Al1 Ni2 Ta1, (110)-oriented slab, about 13 Å thick, with platinum in place of the outermost nickel by r²SCAN → theoretical electronic band gap 0.00 eV
tetradymite-type Sb2SeTe2 (R-3m, #166), Be substituting for Sb (Be_{Sb}), 1/14 substitution by rVV10 (remark: doubtful) → energy of substitution 0.73 eV
O6 Sc1 Y3 (R-3, #148) by CAM-B3LYP → theoretical widest DOS gap near the Fermi level EF 9.378 eV, theoretical HOMO-LUMO energy gap ΔEHL 9.378 eV
Ag1 In1 Se2 (R-3m, #166), As substituting for Ag (As_{Ag}), 1/13 substitution by r²SCAN → unit-cell edge length a 3.978 Å, unit-cell parameter c 19.79 Å, average distance from the impurity site to the 6 nearest atoms 2.742 Å, atomic volume change ΔΩ/Ω0 0.154 %